First-principles data

When rhombohedral AlMgSbTe (R3m, #160) is calculated with HSE06, the calculated direct band gap is 2.15 eV. We ran r²SCAN on rhombohedral AgLaOTe (R-3m, #166) and found that its calculated direct band gap is 1.14 eV. When trigonal InAgTl2Sb2Te2Se4 (P-3m1, #164) is calculated with HSE06, the calculated direct band gap is 0.66 eV. When orthorhombic CuTlCs2GeTe4 (P2_12_12_1, #19) is calculated with HSE06, the calculated direct band gap is 1.25 eV and the calculated band gap in the presence of spin-orbit coupling is 1.02 eV. We ran HSE06 on orthorhombic ScLiO2 (Pnma, #62) and found that its calculated direct band gap is 5.90 eV. When monoclinic Ag2Te17 (C2, #5) is calculated with HSE06, the calculated direct band gap is 0.90 eV. When orthorhombic NbCuCs2Te4 (Pca2_1, #29) is calculated with HSE06, the calculated direct band gap is 1.94 eV and the calculated band gap in the presence of spin-orbit coupling is 1.81 eV. When orthorhombic GeSb2O5 (Cmc2_1, #36) is calculated with r2SCANh, the calculated direct band gap is 3.61 eV and the theoretical density is 5.72 g/cm^3. We ran r2SCAN+U on triclinic VNiSi2O7 (P1, #1) and found that its calculated direct band gap is 1.52 eV. We ran HSE06 on orthorhombic Pt2CuCaO6 (Cmmm, #65) and found that its calculated direct band gap is 2.36 eV. When trigonal DyNaF4 (P3, #143) is calculated with HSE06 (remark: 4f levels left out), the calculated direct band gap is 9.72 eV. We ran HSE06 on orthorhombic CSe2 (Cmce, #64) and found that its calculated direct band gap is 2.66 eV.